Computed values

Formula & Space group & System & Theory & Remark & Result \\
\hline
hexagonal IrAl3 & P63/mmc, hexagonal & hop of a host Al atom into an adjacent Al vacancy, Al(4f) → equivalent Al(4f), d = 2.64 Å, jump vector (0, 0, 0.34) in units of a, b, c & LAK + a wind-force scattering model & the same calculation in r2SCAN missed its lab check; the lattice has imaginary phonons in one or more functionals; the scattering model may not suit this case; its sign is often wrong in transition metals & electromigration wind-force coefficient K, Z*_wind × ρ, with j parallel to the jump vector (negative = force in the direction of electron flow) -313 μΩ-cm \\
Al3Ti & I4/mmm & jump of one host Al atom into a neighboring Al vacancy, 2.71 Å jump with fractional vector -0.5, -0.5, 0, from the 4d Al site to an equivalent one, D022 structure & RPBE + a wind-force scattering model & the same calculation in r2SCAN missed its lab check; the scattering model may not suit this case; its sign is often wrong in transition metals & electromigration wind-force coefficient K, Z*_wind × ρ, with j parallel to the jump vector (negative = force in the direction of electron flow) -127 μΩ-cm \\
cubic gold & Fm-3m, cubic & exchange of a solute In atom with a neighboring Au vacancy, jump vector (0, 0.5, 0.5) in fractional coordinates, jump length 2.92 Å & r²SCAN + a wind-force scattering model & this method missed its lab check & electromigration wind-force coefficient K, Z*_wind × ρ, with j parallel to the jump vector (negative = force in the direction of electron flow) -134 μΩ-cm \\
cubic aluminium & Fm-3m, cubic & exchange of a solute Zn atom with a neighboring Al vacancy, jump vector (0, 0.5, 0.5) in fractional coordinates, jump length 2.83 Å & LAK + a wind-force scattering model & the same calculation in r2SCAN missed its lab check & electromigration wind-force coefficient K, Z*_wind × ρ, with j parallel to the jump vector (negative = force in the direction of electron flow) -61 μΩ-cm \\
tetragonal Al3Os2 & I4/mmm, tetragonal & hop of a host Al atom into an adjacent Al vacancy, migration path within the Al 4e sublattice, length 2.68 Å, fractional vector [-0.5, -0.5, 0.11] & r²SCAN + a wind-force scattering model & this method missed its lab check; its sign is often wrong in transition metals & electromigration wind-force coefficient K, Z*_wind × ρ, with j parallel to the jump vector (negative = force in the direction of electron flow) -145 μΩ-cm; electromigration wind coefficient K, ρ × Z*_wind, with j ∥ c (negative = force in the direction of electron flow) -313 μΩ-cm; electromigration wind-force coefficient K, Z*_wind·ρ, current ⊥ c (negative when the force is along the electron flow) -63 μΩ-cm \\
cubic tantalum metal & Im-3m, cubic & exchange of a solute Nb atom with a neighboring Ta vacancy, jump vector (0.5, 0.5, 0.5) in fractional coordinates, jump length 2.86 Å & r²SCAN + a wind-force scattering model & this method missed its lab check; its sign is often wrong in transition metals & electromigration wind-force coefficient K, Z*_wind × ρ, with j parallel to the jump vector (negative = force in the direction of electron flow) 124 μΩ-cm \\
Ir & Fm-3m & jump of one solute Cr atom into a neighboring Ir vacancy, 2.72 Å jump with fractional vector 0, 0.5, 0.5 & PBEsol + a wind-force scattering model & the same calculation in r2SCAN missed its lab check; the calculated sign isn't robust; its sign is often wrong in transition metals & electromigration wind-force coefficient K, Z*_wind × ρ, with j parallel to the jump vector (negative = force in the direction of electron flow) 32 μΩ-cm \\
hexagonal ruthenium metal & P63/mmc, hexagonal & exchange of a solute Nb atom with a neighboring Ru vacancy, jump vector (1, 1, 0) in fractional coordinates, jump length 2.7 Å & PBEsol + a wind-force scattering model & the same calculation in r2SCAN missed its lab check; its sign is often wrong in transition metals & electromigration wind-force coefficient K, Z*_wind × ρ, with j parallel to the jump vector (negative = force in the direction of electron flow) 102 μΩ-cm \\
cubic cobalt disilicide & Fm-3m, cubic & hop of a host Si atom into an adjacent Si vacancy, jump vector (0, 0, 0.5) in fractional coordinates, jump length 2.66 Å & LAK + a wind-force scattering model & the same calculation in r2SCAN missed its lab check; may depend on the cell's size; its sign is often wrong in transition metals & electromigration wind-force coefficient K, Z*_wind × ρ, with j parallel to the jump vector (negative = force in the direction of electron flow) 333 μΩ-cm \\
rhombohedral calcium disilicide & R-3m, rhombohedral & hop of a host Si atom into an adjacent Si vacancy, Si(6c) → Si(6c) jump between equivalent sites, d = 2.43 Å, fractional displacement (-0.33, 0.33, -0.03), site with nearest neighbor Si at 2.43 Å & r²SCAN + a wind-force scattering model & this method missed its lab check; the scattering model may not suit this case; may be far off, as the crystal has few carriers & electromigration wind-force coefficient K, Z*_wind × ρ, with j parallel to the jump vector (negative = force in the direction of electron flow) -208 μΩ-cm; electromigration wind-force coefficient K, Z*_wind·ρ, current ⊥ c (negative when the force is along the electron flow) -165 μΩ-cm \\
cubic ruthenium monosilicide & Pm-3m, cubic & hop of a host Ru atom into an adjacent Ru vacancy, jump vector (1, 0, 0) in fractional coordinates, jump length 2.91 Å & RPBE + a wind-force scattering model & the same calculation in r2SCAN missed its lab check; its sign is often wrong in transition metals & electromigration wind-force coefficient K, Z*_wind × ρ, with j parallel to the jump vector (negative = force in the direction of electron flow) -406 μΩ-cm \\
hexagonal pentatitanium trisilicide & P63/mcm, hexagonal & hop of a host Ti atom into an adjacent Ti vacancy, Ti(4d) → Ti(6g), d = 3.12 Å, Δr = (-0.08, 0.33, 0.25) in fractional coordinates & r²SCAN + a wind-force scattering model & this method missed its lab check; may be far off, as the crystal has few carriers; its sign is often wrong in transition metals & electromigration wind-force coefficient K, Z*_wind × ρ, with j parallel to the jump vector (negative = force in the direction of electron flow) 116 μΩ-cm; electromigration wind coefficient K, ρ × Z*_wind, with j ∥ c (negative = force in the direction of electron flow) 202 μΩ-cm; electromigration wind-force coefficient K, Z*_wind·ρ, current ⊥ c (negative when the force is along the electron flow) 99 μΩ-cm \\
orthorhombic Ru2Si & Pnma, orthorhombic & hop of a host Si atom into an adjacent Si vacancy, jump vector (-0.5, 0, -0.3) in fractional coordinates, jump length 3.47 Å & r²SCAN + a wind-force scattering model & this method missed its lab check; its sign is often wrong in transition metals & electromigration wind-force coefficient K, Z*_wind × ρ, with j parallel to the jump vector (negative = force in the direction of electron flow) 135 μΩ-cm; electron-wind coefficient K = Z*_wind ρ for current along a (negative for a push along the electron flow) 88 μΩ-cm; electromigration wind coefficient K, ρ × Z*_wind, with j ∥ c (negative = force in the direction of electron flow) 199 μΩ-cm \\
monoclinic AlAu & P21/m, monoclinic & hop of a host Al atom into an adjacent Al vacancy, initial site Al 2e (first neighbor Au, 2.61 Å), final site equivalent by symmetry, jump distance 3.43 Å, fractional Δx = 0, Δy = -1, Δz = 0, lattice angle β = 92° & PBEsol + a wind-force scattering model & the same calculation in r2SCAN missed its lab check; the jump passes through an intermediate minimum & electromigration wind-force coefficient K, Z*_wind × ρ, with j parallel to the jump vector (negative = force in the direction of electron flow) -78 μΩ-cm \\
cubic molybdenum & Im-3m, cubic & exchange of a solute Sn atom with a neighboring Mo vacancy, jump vector (0.5, 0.5, 0.5) in fractional coordinates, jump length 2.73 Å & LAK + a wind-force scattering model & the same calculation in r2SCAN missed its lab check; its sign is often wrong in transition metals & electromigration wind-force coefficient K, Z*_wind × ρ, with j parallel to the jump vector (negative = force in the direction of electron flow) 59 μΩ-cm \\
Rh & Fm-3m & jump of one solute Mn atom into a neighboring Rh vacancy, 2.69 Å jump with fractional vector 0, 0.5, 0.5 & PBEsol + a wind-force scattering model & the same calculation in r2SCAN missed its lab check; its sign is often wrong in transition metals & electromigration wind-force coefficient K, Z*_wind × ρ, with j parallel to the jump vector (negative = force in the direction of electron flow) 25 μΩ-cm \\
cubic YAl2 & Fd-3m, cubic & hop of a host Y atom into an adjacent Y vacancy, jump vector (-0.25, 0.25, 0.25) in fractional coordinates, jump length 3.4 Å & RPBE + a wind-force scattering model & the same calculation in r2SCAN missed its lab check; its sign is often wrong in transition metals & electromigration wind-force coefficient K, Z*_wind × ρ, with j parallel to the jump vector (negative = force in the direction of electron flow) -312 μΩ-cm \\
tetragonal HfAl3 & I4/mmm, tetragonal & hop of a host Al atom into an adjacent Al vacancy, Al(2b) → Al(4d) jump, d = 2.96 Å, fractional displacement (0, -0.5, 0.25), D0_22 structure & PBEsol + a wind-force scattering model & the same calculation in r2SCAN missed its lab check; the scattering model may not suit this case; its sign is often wrong in transition metals & electromigration wind-force coefficient K, Z*_wind × ρ, with j parallel to the jump vector (negative = force in the direction of electron flow) -268 μΩ-cm \\
orthorhombic dinickel silicide & Pnma, orthorhombic & hop of a host Ni atom into an adjacent Ni vacancy, Ni(4c) → equivalent Ni(4c), d = 2.54 Å, jump vector (-0.5, 0, -0.09) in units of a, b, c, nearest neighbor Si at 2.32 Å & r²SCAN + a wind-force scattering model & this method missed its lab check; its sign is often wrong in transition metals & electromigration wind-force coefficient K, Z*_wind × ρ, with j parallel to the jump vector (negative = force in the direction of electron flow) -164 μΩ-cm \\
cubic elemental silver & Fm-3m, cubic & exchange of a solute Fe atom with a neighboring Ag vacancy, jump vector (0, 0.5, 0.5) in fractional coordinates, jump length 2.9 Å & r²SCAN + a wind-force scattering model & this method missed its lab check; rough, as its electronic state may switch along the path; the functionals differ widely & electromigration wind-force coefficient K, Z*_wind × ρ, with j parallel to the jump vector (negative = force in the direction of electron flow) -177 μΩ-cm \\
orthorhombic ReAl6 & Cmcm, orthorhombic & hop of a host Al atom into an adjacent Al vacancy, hop between symmetry-related 8f Al sites 2.69 Å apart, Δr = (0, 0, 0.3) in direct coordinates & PBEsol + a wind-force scattering model & the same calculation in r2SCAN missed its lab check; the calculated sign isn't robust; its sign is often wrong in transition metals & electromigration wind-force coefficient K, Z*_wind × ρ, with j parallel to the jump vector (negative = force in the direction of electron flow) 13 μΩ-cm \\
orthorhombic zirconium disilicide & Cmcm, orthorhombic & hop of a host Zr atom into an adjacent Zr vacancy, jump vector (0, 0, -1) in fractional coordinates, jump length 3.67 Å & RPBE + a wind-force scattering model & the same calculation in r2SCAN missed its lab check; its sign is often wrong in transition metals & electromigration wind-force coefficient K, Z*_wind × ρ, with j parallel to the jump vector (negative = force in the direction of electron flow) -275 μΩ-cm \\
Mo5Si3 & I4/mcm & jump of one host Si atom into a neighboring Si vacancy, 3.79 Å jump with fractional vector -0.17, -0.33, 0.25, from the 8h Si site to the 4a Si site & PBEsol + a wind-force scattering model & the same calculation in r2SCAN missed its lab check; its sign is often wrong in transition metals & electromigration wind-force coefficient K, Z*_wind × ρ, with j parallel to the jump vector (negative = force in the direction of electron flow) 116 μΩ-cm \\
rhombohedral MoAl5 & R-3c, rhombohedral & hop of a host Al atom into an adjacent Al vacancy, Al(12c) → equivalent site, 2.83 Å hop, fractional displacement (-0.33, -0.67, 0) & RPBE + a wind-force scattering model & the same calculation in r2SCAN missed its lab check; its sign is often wrong in transition metals & electromigration wind-force coefficient K, Z*_wind × ρ, with j parallel to the jump vector (negative = force in the direction of electron flow) -57 μΩ-cm \\
cubic LaAl2 & Fd-3m, cubic & hop of a host Al atom into an adjacent Al vacancy, jump vector (0, 0.25, 0.25) in fractional coordinates, jump length 2.88 Å & r²SCAN + a wind-force scattering model & this method missed its lab check; its sign is often wrong in transition metals & electromigration wind-force coefficient K, Z*_wind × ρ, with j parallel to the jump vector (negative = force in the direction of electron flow) -125 μΩ-cm \\
tetragonal tungsten silicide & I4/mmm, tetragonal & hop of a host Si atom into an adjacent Si vacancy, jump vector (0, 0, 0.33) in fractional coordinates, jump length 2.58 Å & RPBE + a wind-force scattering model & the same calculation in r2SCAN missed its lab check; the scattering model may not suit this case; its sign is often wrong in transition metals & electromigration wind-force coefficient K, Z*_wind × ρ, with j parallel to the jump vector (negative = force in the direction of electron flow) 59 μΩ-cm \\
Cu3Al & Pmmn & jump of one host Cu atom into a neighboring Cu vacancy, 2.56 Å jump with fractional vector 0, 0.5, 0, from the 4e Cu site to an equivalent one, with the a axis shorter than b & RPBE + a wind-force scattering model & the same calculation in r2SCAN missed its lab check & electromigration wind-force coefficient K, Z*_wind × ρ, with j parallel to the jump vector (negative = force in the direction of electron flow) -115 μΩ-cm \\
tetragonal pentatungsten trisilicide & I4/mcm, tetragonal & hop of a host Si atom into an adjacent Si vacancy, Si(4a) → equivalent Si(4a), jump distance 2.47 Å, fractional vector (0, 0, -0.5) & LAK + a wind-force scattering model & the same calculation in r2SCAN missed its lab check; its sign is often wrong in transition metals & electromigration wind-force coefficient K, Z*_wind × ρ, with j parallel to the jump vector (negative = force in the direction of electron flow) 22 μΩ-cm \\
tetragonal titanium monoaluminide & P4/mmm, tetragonal & hop of a host Ti atom into an adjacent Ti vacancy, jump vector (1, 0, 0) in fractional coordinates, jump length 2.81 Å & PBEsol + a wind-force scattering model & the same calculation in r2SCAN missed its lab check; the scattering model may not suit this case; not relaxed in its magnetic state; its sign is often wrong in transition metals & electromigration wind-force coefficient K, Z*_wind × ρ, with j parallel to the jump vector (negative = force in the direction of electron flow) -56 μΩ-cm \\
tetragonal diplatinum silicide & I4/mmm, tetragonal & hop of a host Si atom into an adjacent Si vacancy, jump vector (-1, 0, 0) in fractional coordinates, jump length 3.95 Å & RPBE + a wind-force scattering model & the same calculation in r2SCAN missed its lab check; its sign is often wrong in transition metals; the jump passes through an intermediate minimum & electromigration wind-force coefficient K, Z*_wind × ρ, with j parallel to the jump vector (negative = force in the direction of electron flow) -84 μΩ-cm \\
HfAl & Cmcm & jump of one host Al atom into a neighboring Al vacancy, 3.25 Å jump with fractional vector 1, 0, 0 & LAK + a wind-force scattering model & the same calculation in r2SCAN missed its lab check; its sign is often wrong in transition metals & electromigration wind-force coefficient K, Z*_wind × ρ, with j parallel to the jump vector (negative = force in the direction of electron flow) 143 μΩ-cm \\
cubic copper & Fm-3m, cubic & exchange of a solute Ir atom with a neighboring Cu vacancy, jump vector (0, 0.5, 0.5) in fractional coordinates, jump length 2.53 Å & RPBE + a wind-force scattering model & the same calculation in r2SCAN missed its lab check & electromigration wind-force coefficient K, Z*_wind × ρ, with j parallel to the jump vector (negative = force in the direction of electron flow) -503 μΩ-cm \\